Calculated properties

Task: estimate the CCSD(T)//ωB97X-D3(BJ) result for the gas-phase protolysis MoO2Br2 + CH3SH → MoO2(CH3S)Br + HBr (remark: the same calculation in ωB97M-V missed its lab check on activation energies; its basis overbinds saddles with such heavy atoms, so the barrier is probably too low).
Answer: activation enthalpy at 298 K relative to the separated reactants on the singlet surface 57.0 kJ/mol